CuSrPS4 (space group I-4, tetragonal) was studied in r²SCAN and r²SCAN+rVV10 (remark: signs depend on the cell's orientation), where its Pockels tensor component r51 equals 8.30 pm/V, its Pockels tensor component r13 equals 6.43 pm/V, its Pockels tensor component r41 equals 6.02 pm/V and its Pockels tensor component r63 equals 2.37 pm/V.
BaSr2As2O8 (space group R-3m, rhombohedral) was studied in r2SCAN, where its cell volume per atom equals 14.4 Å3/atom.